Within r²SCAN, a neutral vacant Sc site (VSc) (14-fold site) in YSc₄Ir₅ in P4/mmm (40-atom host supercell) is found to have an average nearest-neighbor outward relaxation at the defect site of -0.037 Å and a maximum host-atom displacement of 0.153 Å. A neutral As-on-Al antisite (next to 4 P) in GaAl3P3As in Amm2 (32-atom cell) was studied in r²SCAN, where its average nearest-neighbor outward relaxation at the defect site equals 0.137 Å and its maximum host-atom displacement equals 0.143 Å. A neutral vacant Ta site (VTa) (site 3 of 4) in Ta₈Nb₅ in P1̄ (26-atom host supercell) was studied in r²SCAN, where its average nearest-neighbor outward relaxation at the defect site equals -0.024 Å and its maximum host-atom displacement equals 0.147 Å. Within r²SCAN, a neutral Cu antisite on the As site (CuAs) in CuIn₃As₂Se₂ in P4̄m2 (32-atom host supercell) is found to have an average nearest-neighbor outward relaxation at the defect site of -0.081 Å and a maximum host-atom displacement of 0.089 Å. A neutral vacant Zr site (VZr) in Zr₃N in R3̄c (32-atom host supercell) was studied in r²SCAN, where its average nearest-neighbor outward relaxation at the defect site equals 0.072 Å and its maximum host-atom displacement equals 0.138 Å. A neutral Pd-on-Cu antisite in Pd2CuIn in I4/mmm (32-atom cell) was studied in r²SCAN, where its average nearest-neighbor outward relaxation at the defect site equals 0.024 Å and its maximum host-atom displacement equals 0.060 Å. Within r²SCAN, a neutral Al antisite on the Ni site (AlNi) in Hf₂NiAl₃ in P6₃/mmc (36-atom host supercell) is found to have an average nearest-neighbor outward relaxation at the defect site of 0.113 Å and a maximum host-atom displacement of 0.119 Å. A neutral vacant vanadium site (Va_V) in V₃CoGaSe₈ in R3m (26-atom host supercell) was studied in PBEsol, where its average nearest-neighbor outward relaxation at the defect site equals -0.025 Å and its maximum host-atom displacement equals 0.225 Å. Within r²SCAN, a neutral vacant Ni site (VNi) in Rh₅Ni₂ in I4/mmm (35-atom host supercell) is found to have an average nearest-neighbor outward relaxation at the defect site of -0.024 Å and a maximum host-atom displacement of 0.073 Å. A neutral Te antisite on the S site (TeS) (site 3 of 4) in Pt₅S₄Se₃Te₃ in P3m1 (45-atom host supercell) was studied in r²SCAN+D3(BJ), where its average nearest-neighbor outward relaxation at the defect site equals 0.100 Å and its maximum host-atom displacement equals 0.153 Å. Within r²SCAN, a neutral vacant O site (VO) in Pd₆BiO₈ in Fm3̄m (30-atom host supercell) is found to have an average nearest-neighbor outward relaxation at the defect site of -0.193 Å and a maximum host-atom displacement of 0.232 Å. Within r²SCAN, a neutral Hf vacancy (site 3 of 3) in Hf6TiC7 in R-3m (42-atom cell) is found to have an average nearest-neighbor outward relaxation at the defect site of 0.119 Å and a maximum host-atom displacement of 0.121 Å.